DFT results

a (010)-oriented BaCoO5Ru surface (C2/c) (slab thickness = 9.3 Å) was studied in r²SCAN (remark: doubtful), where its magnetization M equals 0.19 μB/atom. Within SevenNet-l3i5 (machine-learned potential), BaMnRuP2 (I-4m2) is found to have a bulk modulus K of 77 GPa. Within GGA-PBEsol, Ag3CuIn (Pnma) is found to have a DOS near EF (about ±0.4 eV) of 0.270 states/eV per atom, a G_VRH of 21.36 GPa, a VRH-averaged elastic modulus E of 60.22 GPa, a Hill-averaged Poisson ratio of 0.409, a longitudinal sound speed in the polycrystalline material of 3.716 km s⁻¹ and a transverse acoustic velocity vT in polycrystalline form of 1.455 km s⁻¹. Within HSE, Ba_La in LaNi2O4 (C2/c) (substitution level 1/4) (remark: doubtful: the cells may be in different spin or electronic states, so their differences needn't come from the stated change) is found to have an energy of substitution of 3.24 eV. Ag2Br4CsLi (I222) was studied in r²SCAN, where its ΔEf equals -1.26 eV/atom. a (010)-oriented MoNbW4 surface (Cmm2) (slab thickness = 13.4 Å) was studied in GGA-PBEsol, where its computed energy gap equals 0.00 eV. orthorhombic perovskite O3ScV was studied in GGA-PBEsol, where its V/N equals 9.9 Å^3/atom. Ir_Os in Cl6HOs (C2/m) (substitution level 1/4) was studied in HSE12 (remark: doubtful), where its computed maximum gap around the Fermi energy equals 1.178 eV. a (100)-oriented Pd5Sn surface (Cmmm) (slab thickness = 8.0 Å) was studied in GGA-PBEsol, where its work function φ equals 4.93 eV. a (110)-oriented chalcopyrite silver indium diselenide surface (slab thickness = 6.4 Å) was studied in DFT-LDA, where its computed energy gap equals 1.31 eV. When bulk AgInSe2 (chalcopyrite, I-42d) is measured, the band gap is 1.24 eV (direct). Within MS-B86bl, AgPdSc (Cmcm) (remark: doubtful: it includes the strain energy of another functional's geometry) is found to have a ΔEf of -0.64 eV/atom. As substituting for S (site 2 of 4) in SnBi4S7 (P-3m1) (1 in 21) was studied in r2SCAN+rVV10, where its total spin magnetic moment of the cell equals 1 Bohr magnetons and its maximum local spin moment equals 0.179 Bohr magnetons. Within DFT-LDA, neutral In_i in In5Sr (F-43m) (24-atom cell, In-rich growth conditions) (remark: doubtful: it includes the strain energy of another functional's geometry) is found to have an E_f of -0.39 eV. Fe_Al in Al4IrSi2Y (P4/mmm) (substitution level 1/16) was studied in GGA-PBEsol, where its DOS near EF (about ±0.4 eV) equals 0.324 states/eV per atom, its spin polarization near the Fermi level equals -9.24 %, its total spin magnetic moment of the cell equals 1.643 Bohr magnetons and its maximum local spin moment equals 1.763 Bohr magnetons. Fe_Mn in MnO6Y2Zn (C2/m) (substitution level 1/4) was studied in HSE, where its computed maximum gap around the Fermi energy equals 1.797 eV, its computed occupied-unoccupied gap equals 1.797 eV, its total spin magnetic moment of the cell equals 13 Bohr magnetons and its maximum local spin moment equals 3.427 Bohr magnetons. Ca3PClI2 (P4/mmm) was studied in HSE, where its ΔEf equals -1.74 eV/atom. Within vdW-DF2, Bi2RuZr6 (P31m) is found to have a DOS near EF (about ±0.4 eV) of 0.959 states/eV per atom. The (110) surface of HfAgCuIn (F-43m) (11.5 Å film) was studied in HSE (remark: doubtful), where its DOS near EF (about ±0.2 eV) equals 0.385 states/eV per atom. The (001) surface of Y3Te2S2 (C2/m) (14.4 Å film) was studied in HSEsol, where its work function φ equals 4.10 eV. a (10-10)-oriented Al3PdTa2 surface (P63/mmc) (slab thickness = 13.4 Å) was studied in GGA-PBEsol, where its surface formation energy equals 2.31 J m⁻². Sn substituting for In (next to 1 N) in In4NPAs2 (Pmm2) (1 in 16) was studied in HSE (remark: doubtful: it includes the strain energy of another functional's geometry), where its energy of substitution equals 0.61 eV. Within PET-OMat-S (machine-learned potential), LaPd4AlIn (I-4m2) is found to have a G_VRH of 30.71 GPa, a VRH-averaged elastic modulus E of 84.25 GPa, a highest phonon frequency at q = 0 for the cell used in the calculation of 295.8 1/cm, a mixing energy relative to LaPd4In2 and LaPd4Al2 in the I4/mmm structure of 15.8 meV per atom, a Hill-averaged Poisson ratio of 0.372 and a longitudinal sound speed in the polycrystalline material of 4.094 km s⁻¹. Within r²SCAN, Al_Zn in MnRuVZn (F-43m) (substitution level 1/8) (remark: doubtful) is found to have a DOS near EF (about ±0.4 eV) of 0.627 states/eV per atom, a spin polarization near the Fermi level of -41.69 %, a total spin magnetic moment of the cell of 15.68 Bohr magnetons and a maximum local spin moment of 3.281 Bohr magnetons. Within mBEEF, Hf4NbC2N3 (Cm) is found to have a DOS near EF (about ±0.4 eV) of 0.269 states/eV per atom.